1. methylated amorphous SiO2 (a model of SiOCH), with 2.8 Si-CH3 and 1.4 OH per nm², reaction O-H* + SiMe3(NEt2) → O-SiMe3* + HNEt2 (SiMe3(NEt2) = (diethylamino)trimethylsilane), 1.45 nm² cell: rev-vdW-DF2//r2SCAN+rVV10 (remark: r2SCAN+rVV10 missed its lab check on barriers; one patch of a glass that a learned potential made; the slab may have a lower form) transition-state energy relative to the adsorbed state 0.46 eV, E$_{TS}$ relative to the separated reactants -0.36 eV
2. (2×1)-reconstructed Si(100) carrying one Cl on every dimer atom, etch step (*Si)2SiCl2 + HCl(g) → (*Si)SiCl3 + *SiH (HCl breaking the Si-Si back bond; once the site has reacted with 1 Cl2), 1.18 nm² surface cell: HSE06-D3(BJ)//r2SCAN+rVV10 with a ωB97M-V cluster correction (remark: r2SCAN+rVV10 missed its lab check on barriers; includes the strain of a crowded layer) intrinsic barrier from the adsorbed state 1.85 eV, transition state energy with respect to the separated reactants 1.68 eV, E$_{a}$,rev 2.94 eV, highest overall barrier between any state and a later state on the energy profile 1.85 eV